DFT results

Compound, Theory, Result
"NiSi2–Si junction (type B, doping density N = 2.4 × 10²⁰ cm⁻³)", our DFT code (PBE), electron barrier 0.461 eV; work of separation 2.28 J/m²; Fermi level's depth in the slab's own bands 0.00 eV; log10 of the n-type contact resistivity -8.74 Ω cm²; log10 of the p-type contact resistivity -8.97 Ω cm²
Zr3Si5/Si interface at a doping concentration of 2.5 × 10²⁰ cm⁻³, VASP (PBE), electron barrier -0.0976 eV; Fermi level's depth in the slab's own bands 0.098 eV; log10 of the p-type contact resistivity -8.05 Ω cm²